Computed values

compound  symmetry  system  method  remark  result
Pt5AgZn6(0 1 0) surface  Cmmm, #65  18.0 Å thick layer  r2SCAN+SOC  -  density of electronic states g(E) within roughly 0.2 eV on either side of the Fermi level 0.281 states/eV per atom
HfCoNiIn  F-43m, #216  -  HSE12s  -  density of electronic states g(E) within roughly 0.4 eV on either side of the Fermi level 0.184 states/eV per atom; spin polarization near the Fermi level 44.09 %; maximum local spin moment 1.871 μ_B
ordered Ga0.5Al0.5As  P3m1, #156  neutral vacant Al site (site 2 of 3), 48-site supercell  DFT-r2SCAN  doubtful: the moment doesn't fit the electron count, so bands are partly filled on this k-mesh  total spin moment per cell 1.14 μ_B; maximum local spin moment 0.262 μ_B
BiNbO4  P-1  Au substituting for Nb (site 1 of 2), 1 in 4  DFT-HSE06  -  theoretical occupied-unoccupied gap 1.988 eV